Crystal & Space group & System & Functional & Remark & Surface energy [J/m2] \\
\hline
Hf3FeGe3 & C2/m & (001) surface & DFT-r2SCAN & - & 1.57 \\
HgTe$_{3}$Zn$_{2}$ & Cc, monoclinic & (010) slab & DFT-r2SCAN & - & 0.23 \\
AgGaS$_{5}$Zn$_{3}$ & C222$_{1}$, orthorhombic & (150) slab & DFT-r2SCAN & - & 0.46 \\
BiRh$_{2}$Sn & P-6m2, hexagonal & (11-22) slab & DFT-r2SCAN & - & 1.20 \\
BaPPb & P4/nmm, tetragonal & (210) slab & DFT-r2SCAN & - & 0.46 \\
FeSi-type CoSi & - & (210) slab, no spin & DFT-r2SCAN & - & 2.29 \\
BCMo$_{2}$ & Cmcm, orthorhombic & (101) slab & DFT-r2SCAN & - & 1.88 \\
Hf4ZrC5 & I4/m & (001) surface & DFT-r2SCAN & - & 1.84 \\
CuMg$_{2}$Zr & I4/mmm, tetragonal & (001) slab & DFT-r2SCAN & - & 1.20 \\
N$_{2}$NbZr & P4/mmm, tetragonal & (110) slab & r²SCAN+rVV10 & - & 1.68 \\
A15 Mo$_{3}$Si & Pm-3n, cubic & (210) slab & r²SCAN+rVV10 & - & 3.23 \\
chalcopyrite BeSnAs2 & I-42d & (001) surface & DFT-r2SCAN & - & 0.93 \\
COs$_{2}$SiTh & Cmcm, orthorhombic & (112) slab & DFT-r2SCAN & - & 1.76 \\
CuRhS$_{4}$Sn & P4$_{1}$22, tetragonal & (001) slab & DFT-r2SCAN & - & 0.70 \\
VMnGa5 & Cmmm & (120) surface & DFT-r2SCAN & - & 1.25 \\
FeGa$_{4}$Rh$_{5}$ & P4/mmm, tetragonal & (102) slab & r²SCAN+rVV10 & - & 2.30 \\
Ir$_{4}$Ni & I4/m, tetragonal & (312) slab & DFT-r2SCAN & - & 2.93 \\
MgO$_{3}$Sn & R3c, rhombohedral & (0001) slab & DFT-r2SCAN & may be polar & 1.80 \\
NbPt3 & Pmmn & (021) surface & DFT-r2SCAN & - & 2.13 \\
IrNi$_{2}$ & Cmcm, orthorhombic & (110) slab & r²SCAN+rVV10 & - & 2.99 \\
Ni$_{2}$Tc & Immm, orthorhombic & (013) slab, no spin & DFT-r2SCAN & - & 2.64 \\
AgGeSc & P-62m, hexagonal & (20-21) slab & DFT-r2SCAN & - & 1.29 \\
kesterite-type Cu$_{2}$S$_{4}$SnZn & - & (112) slab & DFT-r2SCAN & may be polar & 0.53 \\
NiS$_{4}$Zr$_{2}$ & Cm, monoclinic & (010) slab, no spin & DFT-r2SCAN & - & 0.94 \\